DFT results

With v2-sregTM, we obtain for Hf5MoCo4 (space group P4/mmm) a total magnetic moment per atom of 0.33 μB/atom.
Calculations on AcRuCoO6 (space group P312) (under biaxial strain of -1% in the (10-10) plane) with PBEsol yield a total magnetic moment per atom of 0.21 μB/atom.
Calculations on MnMoP2 (space group P63/mmc) with AM05+SOC yield a total magnetic moment per atom of 0.43 μB/atom.
With r2SCAN, we obtain for Cs2Li2RhO4 (space group Immm) (+3% biaxial strain parallel to (001), zero out-of-plane strain) a total magnetic moment per atom of 0.11 μB/atom.
With HSE06, we obtain for MnFe5GeGa (space group Amm2) (uniaxial strain ε = +0.5% along [010]) a total magnetic moment per atom of 2.33 μB/atom.
With optPBE-vdW, we obtain for Ti2FeIr2CuGa2 (space group P-4m2) (P-4m2 site ordering, fraction of unlike pairs = 100%) a total magnetic moment per atom of 0.00 μB/atom.
With MS1, we obtain for Co2MnPd (space group P4/nmm) a total magnetic moment per atom of 1.49 μB/atom.
Calculations on B2 NiMn (space group Pm-3m) (+1% uniaxial strain along [001]) with PBEsol+SOC yield a total magnetic moment per atom of 2.14 μB/atom.